Simulation summary

Q: What does HSE give for Ga2ZrSe4 (R3m)?
A: The calculated E_g is 0.0 eV.

Q: What does r²SCAN give for the (110) surface plane of triclinic tricalcium phosphate (P-1)?
A: The surface energy is 0.7 J m⁻².

Q: What does r²SCAN give for tetragonal CoIr2Te3I3 (P42/mmc)?
A: The atomic volume is 29 Å3/atom.

Q: What does r²SCAN, averaged at 300 K, over all directions give for tetragonal CaBi2O4 (P42/mbc)?
A: The avg. m_h* is 2.51 m_0.

Q: What does GGA-PBEsol give for orthorhombic BaHfZrOs3PtAl2 (Pmmn)?
A: The formation energy is -0.6 eV/atom.

Task: estimate the r²SCAN result for rhombohedral YRh3 (R-3m).
Answer: total magnetic moment per atom 0.0 μB/atom

Q: What does r²SCANh give for CdZnAsI (Pna21)?
A: The total magnetic moment per atom is 0.0 μB/atom.

Q: What does HSE give for monoclinic Ga2B2O5 (C2/c)?
A: The calculated E_g is 5.2 eV.

Q: What does r²SCAN+rVV10 give for tetragonal lithium aluminum telluride (P-4m2) (face: (0 0 1))?
A: The average surface energy of the equilibrium crystal shape is 0.46 J m⁻², the surface area fraction of the dominant form on the equilibrium crystal shape is 49 %, the Wulff shape flatness is 1.04, the Wulff shape elongation is 1, the ECS sphericity is 0.92 and the ΔE_f (5 nm particle) is -0.696 eV/atom.

Q: What does r²SCAN+rVV10 give for rhombohedral NaSrScZrZn6 (R3m)?
A: The formation energy is -0.3 eV/atom.

Q: What does r²SCAN give for orthorhombic Rb6Cu3MnTa2Se4S8 (Fddd)?
A: The atomic volume is 29 Å3/atom.

Task: estimate the r²SCAN result for Ba2Si3O8 (P21/c).
Answer: B_0 64 GPa